First-principles data

rock-salt NbC, Si dopant on a Nb site, substitution level 1/16 by r2SCAN => mean density of states in a window of roughly ±0.4 eV centred on EF 0.375 states/eV per atom
BaCaCu2Si2 [P-3m1], Al substituting for Si, 1 in 8 by PBEsol (remark: doubtful) => mean density of states in a window of roughly ±0.4 eV centred on EF 0.605 states/eV per atom
BaAu3Bi3 [P63/m] by r2SCAN+D3(BJ)-ATM => mean density of states in a window of roughly ±0.4 eV centred on EF 0.361 states/eV per atom
A15 Nb3Al, Ni dopant on an Al site, substitution level 1/8 by optB88-vdW => mean density of states in a window of roughly ±0.4 eV centred on EF 1.237 states/eV per atom
cubic TaC, Y dopant on a Ta site, substitution level 1/16 by PBEsol => mean density of states in a window of roughly ±0.4 eV centred on EF 0.322 states/eV per atom
Ca8Sb5P [I-4], neutral Sb vacancy (site 2 of 2), periodic cell with 28 atoms by r2SCAN => mean density of states in a window of roughly ±0.4 eV centred on EF 0.335 states/eV per atom
TaVMo6 [P4/mmm], neutral vanadium-on-Mo antisite (site 1 of 3), periodic cell with 32 atoms by BEEF-vdW => mean density of states in a window of roughly ±0.4 eV centred on EF 0.574 states/eV per atom
Ca5Au2Sn [Fmmm], neutral Sn vacancy, periodic cell with 32 atoms by TM => mean density of states in a window of roughly ±0.4 eV centred on EF 0.681 states/eV per atom
FeSn2 [Fmmm], Be dopant on a Sn site (site 1 of 2), substitution level 1/24 by PBEsol => mean density of states in a window of roughly ±0.4 eV centred on EF 0.545 states/eV per atom, cell spin magnetic moment 0.066 Bohr magnetons, largest atomic spin magnetic moment 1.687 Bohr magnetons
FeAl3Si2 [Pbcn], As substituting for Si, 1 in 8 by HISS => mean density of states in a window of roughly ±0.4 eV centred on EF 0.161 states/eV per atom
RhSb3Se6S2 [C2/m] by rev-vdW-DF2 => mean density of states in a window of roughly ±0.4 eV centred on EF 0.401 states/eV per atom, mixing enthalpy with respect to R-3m RhSb3S8 and R-3m RhSb3Se8 3.070 meV atom⁻¹
Ti2Pt2Cu2InAl [P-4m2], W dopant on a Ti site (14-fold site), substitution level 1/8 by HSE06 (remark: doubtful) => mean density of states in a window of roughly ±0.4 eV centred on EF 0.218 states/eV per atom
Sr2IrPt [R3m] by PBEsol => mean density of states in a window of roughly ±0.4 eV centred on EF 0.852 states/eV per atom
Ti5Al2C3 [R-3m], Ru dopant on an Al site, substitution level 1/8 by r2SCAN => mean density of states in a window of roughly ±0.4 eV centred on EF 0.438 states/eV per atom
Hf3GaC [Cmcm], Mn dopant on a Hf site (14-fold site), Mn doping level: 16.7% by PBEsol => mean density of states in a window of roughly ±0.4 eV centred on EF 0.585 states/eV per atom, spin polarisation in the vicinity of the Fermi level -15.30 %, cell spin magnetic moment 2.103 Bohr magnetons, largest atomic spin magnetic moment 2.287 Bohr magnetons
Rb2AgBr3Cl [Amm2], neutral Ag vacancy, 28-atom cell by MS-PBEl => mean density of states in a window of roughly ±0.4 eV centred on EF 0.439 states/eV per atom
Au4CuGa2 [Pbam] by r2SCAN => mean density of states in a window of roughly ±0.4 eV centred on EF 0.287 states/eV per atom
Sr2Rh4ZnSn3 [P-4m2], neutral Sn vacancy (4-fold site), periodic cell with 30 atoms by HSE06 => mean density of states in a window of roughly ±0.4 eV centred on EF 0.342 states/eV per atom
AgMnSnSe4 [Imma] by HSE06 => mean density of states in a window of roughly ±0.4 eV centred on EF 0.205 states/eV per atom, spin polarisation in the vicinity of the Fermi level 47.83 %, largest atomic spin magnetic moment 3.943 Bohr magnetons
Sc4NiIn3 [P4/mmm], neutral Sc-on-In antisite (site 2 of 2), periodic cell with 32 atoms by PBEsol (remark: doubtful: the cells may be in different spin or electronic states, so their differences needn't come from the stated change) => mean density of states in a window of roughly ±0.4 eV centred on EF 0.764 states/eV per atom, spin polarisation in the vicinity of the Fermi level 1.27 %, cell spin magnetic moment 0.524 Bohr magnetons, largest atomic spin magnetic moment 0.309 Bohr magnetons
Hf2Ti2Se7Te [Pm] by r2SCAN => mean density of states in a window of roughly ±0.4 eV centred on EF 0.275 states/eV per atom
BaAuIn2Si [I4mm], neutral Si vacancy, periodic cell with 25 atoms by SOGGA => mean density of states in a window of roughly ±0.4 eV centred on EF 0.434 states/eV per atom
Rh4NiPt3Ge4 [P-43m] by r2SCAN => mean density of states in a window of roughly ±0.4 eV centred on EF 0.389 states/eV per atom, mixing enthalpy with respect to F-43m RhPtGe and F-43m RhNiGe 8.927 meV atom⁻¹
PtPd4Cu3 [Pmma], neutral Pd-on-Pt antisite, periodic cell with 32 atoms by r2SCAN => mean density of states in a window of roughly ±0.4 eV centred on EF 0.869 states/eV per atom